First-principles data

Within HSE06, Nb on In's site in InAl3As4 (P-43m) (an ordered alloy) is found to have a Nb–As nearest-neighbour bond length for charge -1 of 2.57 angstrom and a magnitude of the Nb displacement from its lattice site for defect charge -1 of 0.08 angstrom.